Calculated properties

DD-PBE0 run on interstitial H in amorphous InGaZnO4 (cooled at 3 K/ps), mean over sites (remark: a learned potential made the glass; not checked against measurements; only 11 of 32 sites gave a value; in r2SCAN it would probably ionise first at some sites; a larger cell would probably lower r2SCAN's barrier at most sites) finished: minimum barrier for a single hop converting M–H to hydroxyl, q = -1 = 1.20 eV